{"formula": "orthorhombic CoPtNi", "sg": "Imm2", "xc": "PBE", "density of states within about 0.2 eV of the Fermi level [states/eV per atom]": 0.916, "mean Fermi velocity [10⁵ m/s]": 3.358, "spin polarisation near the Fermi level [%]": -61.24, "largest spin moment on one atom [μB]": 1.923}
{"formula": "α-iron", "case": "relaxed from bcc", "xc": "r2SCAN", "density of states within about 0.2 eV of the Fermi level [states/eV per atom]": 0.734, "mean Fermi velocity [10⁵ m/s]": 4.494, "spin polarisation near the Fermi level [%]": -66.50, "shear modulus (Hill average) [GPa]": 69.02, "Young's modulus (Hill average) [GPa]": 183.4, "elastic constant C11 [GPa]": 228.0, "lab value": "shear modulus = 82 GPa (α, 293 K), Young's modulus = 210 GPa (welded), C11 = 237 GPa (α, single crystal)"}
{"formula": "trigonal PtInAl2", "sg": "P-3m1", "xc": "PBEsol", "density of states within about 0.2 eV of the Fermi level [states/eV per atom]": 0.322, "mean Fermi velocity [10⁵ m/s]": 9.236}
{"formula": "Ba2HfTaO6", "sg": "P4/mmm", "xc": "LAK", "density of states within about 0.2 eV of the Fermi level [states/eV per atom]": 0.210}
{"formula": "orthorhombic HfVO4", "sg": "Cmmm", "case": "fixed TiVO4 cell", "xc": "PBE", "density of states within about 0.2 eV of the Fermi level [states/eV per atom]": 0.583, "spin polarisation near the Fermi level [%]": 99.99, "largest spin moment on one atom [μB]": 0.971}
{"formula": "fcc nickel", "case": "ε_biax = +1.5% in the (001) plane, all other strains zero", "xc": "PBE", "density of states within about 0.2 eV of the Fermi level [states/eV per atom]": 1.751, "mean Fermi velocity [10⁵ m/s]": 2.717, "spin polarisation near the Fermi level [%]": -80.11, "largest spin moment on one atom [μB]": 0.675, "energy relative to the unstrained cell [meV/atom]": 6.060, "mean in-plane stress, positive in tension [GPa]": 5.977, "lab value": "unstrained Ni (fcc, Fm-3m): ordered moment = 0.6 μB (for Ni, 0 K, neutron diffraction)"}
{"formula": "WPtS4", "sg": "R3m", "xc": "PBE+D3(BJ)", "density of states within about 0.2 eV of the Fermi level [states/eV per atom]": 0.476}
{"formula": "monoclinic ordered Si2Ge0.5Sn0.5C", "sg": "Pm", "xc": "PBE", "density of states within about 0.2 eV of the Fermi level [states/eV per atom]": 0.251}
{"formula": "tetragonal SrGa2Sn", "sg": "P4/mmm", "case": "at 0.5 GPa", "xc": "LDA", "remark": "doubtful", "density of states within about 0.2 eV of the Fermi level [states/eV per atom]": 0.527, "mean Fermi velocity [10⁵ m/s]": 5.947}
{"formula": "rock-salt lanthanum monotelluride", "xc": "PBEsol", "density of states within about 0.2 eV of the Fermi level [states/eV per atom]": 0.679, "mean Fermi velocity [10⁵ m/s]": 6.551}
{"formula": "C15 ScAl2", "case": "at 6 GPa", "xc": "PBE", "density of states within about 0.2 eV of the Fermi level [states/eV per atom]": 0.591}
{"formula": "tetragonal Mn2Cu3Ni3", "sg": "P4mm", "case": "fixed Mn2Pt3Ni3 cell", "xc": "LDA", "remark": "doubtful", "density of states within about 0.2 eV of the Fermi level [states/eV per atom]": 0.354, "spin polarisation near the Fermi level [%]": 23.80}
{"formula": "rhombohedral Zr4C3N", "sg": "R-3m", "case": "+1.6% equibiaxial strain in (10-10)", "xc": "WC", "density of states within about 0.2 eV of the Fermi level [states/eV per atom]": 0.174}
{"formula": "cubic scandium bismuthide", "sg": "Fm-3m", "case": "fixed ScSb cell", "xc": "PBE", "density of states within about 0.2 eV of the Fermi level [states/eV per atom]": 0.194, "mean Fermi velocity [10⁵ m/s]": 6.578, "shear modulus (Hill average) [GPa]": 36.22, "Young's modulus (Hill average) [GPa]": 94.19, "elastic constant C11 [GPa]": 181.2, "elastic constant C12 [GPa]": 27.37}
{"formula": "Ti2HfCN2", "sg": "I4mm", "case": "+1.2% biaxial strain in the (001) plane", "xc": "PBEsol", "density of states within about 0.2 eV of the Fermi level [states/eV per atom]": 0.338, "energy relative to the unstrained cell [meV/atom]": 5.933, "mean in-plane stress, positive in tension [GPa]": 7.719}
{"formula": "rhombohedral BaPbH6", "sg": "R-3m", "xc": "PBEsol", "remark": "doubtful", "density of states within about 0.2 eV of the Fermi level [states/eV per atom]": 0.034}